Simulation summary

monoclinic ordered Sc₂Se₁.₅S₀.₅Te in C2, +2% (010) biaxial strain by r2SCAN meta-GGA (remark: doubtful) -> static permittivity 22
rhombohedral ordered In₀.₂Al₀.₈P₀.₂As₀.₈ in R3m by DFT (PBEsol) (remark: doubtful) -> static permittivity 12
AlIn3P4 in P-43m, -3% uniaxial strain along [111] by DFT (PBEsol) (remark: doubtful) -> static permittivity 13
orthorhombic Ba₂WO₅ in Pnma by DFT (PBEsol) -> static permittivity 80
Sr4N2HI in R-3m by DFT (PBEsol) -> static permittivity 18
Sc2InAl2N5 in C2/m, -1% biaxial strain in the (001) plane by DFT (PBEsol) -> static permittivity 36
Cs2KRbCa4Sb4 in I4mm, -1.5% uniaxial strain along [100] by DFT (PBEsol) -> static permittivity 12
orthorhombic ordered Rb₀.₇₅K₀.₂₅I in Cmmm by r2SCAN meta-GGA -> static permittivity 5